Computed values

Calculations on intermetallic Ni2BeZn (P4/mmm, #123) (partner: GaN(10-10), face: (0 0 1)) with r²SCAN yield a work of adhesion to GaN(10−10) by r2SCAN of 2.44 J/m² and a wetting ratio with GaN(10−10) by r2SCAN of 0.56.